Calculated properties

crystal  system  functional  remark  result
Co diffusion along the coincidence interface of Ru(0001) with Si-terminated 3C-SiC(111)  matched at 4:3 surface cells, rotated by 30°, SiC strained by 1.4% and 1.4%  GGA-PBEsol  the same calculation in r2SCAN missed its lab check; an idealized interface  energy of substitutional Co above the most favourable Co configuration there 0.00 eV; relative energy of the substitutional Co–vacancy pair on Ru sites, referenced to the most stable Co state there 1.99 eV; E(Co interstitial or interstitialcy) − E(most stable Co state there) 2.08 eV
Co hopping along the Ir/TiN coincidence interface (Ir(111) ∥ TiN(111), Ti-terminated)  matched at 16:13 surface cells, rotated by 13.9°, TiN strained by 0.8% and 0.8%  r²SCAN  this method missed its lab check; an idealized interface  energy of substitutional Co above the most favourable Co configuration there 0.00 eV; relative energy of the substitutional Co–vacancy pair on Ir sites, referenced to the most stable Co state there 1.31 eV